formula, space group, system, method, remark, formation energy [eV per atom], measured
orthorhombic Hf1 O8 Si2 Sn1, Immm, -, GGA-PBEsol, -, -2.61, -
monoclinic O2 Si1, C2, -, r²SCAN, doubtful: it includes the strain energy of another functional's geometry, -2.88, "O2 Si1 (alpha, P3121): formation enthalpy -910.94 kJ/mol (298 K)"
tetragonal ordered Ga0.8Al0.2As, I-4m2, -, GGA-PBEsol, doubtful: it includes the strain energy of another functional's geometry, -0.33, -
trigonal Ag1 Au4 Cu1 Sn6, P3m1, -, GGA-PBEsol, -, -0.16, -
trigonal Ga2 Ge2 Te5, P-3m1, -, rev-vdW-DF2, -, -0.13, -
trigonal C3 Nb1 Ta1 Ti1, P-3m1, "P-3m1 ordered phase, 33% dissimilar pairs", WC, doubtful: it includes the strain energy of another functional's geometry, -0.78, -
Pd3Bi2CuSn2, Pmm2, -, r²SCAN, -, -0.08, -
orthorhombic Al1 Ga1 In1 P3, Imm2, -, GGA-PBEsol, -, -0.38, -
tetragonal Al1 C2 Zr1, P4/mmm, -, GGA-PBE, -, -0.02, -
cubic Ni3 Si1 Zn1, Pm-3m, -, SevenNet-0 (machine-learned potential), -, 0.34, -
monoclinic ordered Hf0.5Ti0.5SnS4, C2/m, -, PET-MAD-S 1.6 (machine-learned potential), -, -1.07, -
trigonal Al1 Ga2 In3 N6, P3m1, -, r²SCAN, -, -0.44, -
Rb3VF7, P4/mbm, -, PBE+U, -, -3.12, -
hexagonal As1 Co1, P6_3/mmc, -, SCAN, doubtful: it includes the strain energy of another functional's geometry, -0.21, "As1 Co1 (CoP type, Pnma): formation enthalpy -13.6 kcal/mol (298 K)"
cubic Co1 Pt1 Si1, F-43m, -, WC, doubtful: it includes the strain energy of another functional's geometry, -0.54, -
tetragonal Al2 Ba1 Hf1 O6, P4/mmm, -, GGA-PBE, -, -2.82, -